Relaxed structures from a DFT study of the gas-phase reaction Ru(C2H5)Cp(CO)2 + HOSiH2OSiH2OH → Ru(OSiH2OSiH2OH)Cp(CO)2 + C2H6; second reactant: a molecular model of a pair of neighbouring silanols, surface modeled: silica

They can include metastable forms and fragments. Learned potentials proposed many of the starting structures.

The reactants' complex (9 C, 16 H, 5 O, 1 Ru and 2 Si atoms, singlet), relaxed in ωB97X-D3(BJ):
33
pbc="F F F"
Ru -1.01 -0.303 -1.283
C 1.078 -0.628 -0.978
H 1.679 0.182 -1.422
H 1.25 -0.567 0.108
C 1.581 -1.968 -1.512
H 1.044 -2.821 -1.068
H 1.461 -2.046 -2.605
H 2.654 -2.109 -1.291
C -2.957 -1.439 -1.378
H -3.571 -1.49 -2.277
C -1.896 -2.349 -1.03
H -1.584 -3.222 -1.601
C -1.376 -1.937 0.232
H -0.553 -2.408 0.767
C -2.069 -0.769 0.649
H -1.894 -0.205 1.564
C -3.063 -0.471 -0.35
H -3.771 0.356 -0.317
C -0.607 -0.214 -3.102
O -0.363 -0.179 -4.221
C -0.662 1.496 -1.05
O -0.445 2.617 -0.876
O 1.299 3.565 1.338
H 0.736 3.522 0.554
Si 2.563 2.506 1.382
H 3.042 2.204 0.014
H 3.609 3.133 2.218
O 2.1 1.099 2.082
Si 0.855 0.609 3.021
H 1.245 0.791 4.441
H 0.547 -0.809 2.736
O -0.518 1.449 2.676
H -0.405 2.403 2.581

An intermediate (9 C, 16 H, 5 O, 1 Ru and 2 Si atoms, singlet), relaxed in ωB97X-D3(BJ):
33
pbc="F F F"
Ru -0.797 0.834 0.868
C 1.68 1.407 0.9
H 1.439 1.628 1.947
H 2.469 0.64 0.909
C 2.085 2.636 0.098
H 2.22 2.362 -0.958
H 1.323 3.429 0.151
H 3.03 3.055 0.477
C -0.719 -1.391 0.994
H 0.045 -1.989 0.499
C -0.634 -0.829 2.325
H 0.202 -0.948 3.014
C -1.828 -0.115 2.577
H -2.073 0.422 3.493
C -2.639 -0.168 1.384
H -3.634 0.257 1.266
C -1.96 -1.016 0.438
H -2.276 -1.252 -0.58
C -1.067 1.475 -0.941
O -1.335 1.872 -1.966
C -1.072 2.572 1.564
O -1.305 3.583 2.038
O -1.148 -1.425 -2.53
H -0.436 -0.742 -2.308
Si -0.411 -2.892 -2.527
H -1.231 -3.837 -1.714
H -0.279 -3.443 -3.901
O 1.066 -2.745 -1.836
Si 1.894 -1.314 -1.565
H 3.043 -1.303 -2.519
H 2.48 -1.502 -0.187
O 0.918 -0.067 -1.655
H 0.949 0.804 0.243
